Calculations on a Si-on-N antisite paired with interstitial H in beta-trisilicon tetranitride (charge -1, spin 1/2, on the N site with 3 Si at a mean 1.74 Å, about C1 symmetry, nucleus: N with 3 Si at 1.72 to 1.77 Å, 3.63 Å from the atom with the most spin) with r2SCAN on HSE06 geometries (remark: this charge is never the stable one) yield a ¹⁴N nuclear quadrupole coupling constant of -2.19 MHz and a ∫(ρ↑ − ρ↓) dV over the atom's Voronoi cell of 0.032 electrons. With r2SCAN on HSE06 geometries, we obtain for C on Al's site in wurtzite AlN (space group P63mc) (charge +2, spin 1/2, about Cs symmetry, nucleus: N with 3 Al at 1.88 to 1.90 Å, with the most spin) a ¹⁴N nuclear quadrupole coupling constant of 5.67 MHz and a ∫(ρ↑ − ρ↓) dV over the atom's Voronoi cell of 0.807 electrons.